First-principles data

Crystal  Space group  Functional  Computed smallest valence-to-conduction band separation at the same k-point [eV]
FeScO3  P63cm, no. 185  HSE06  3.03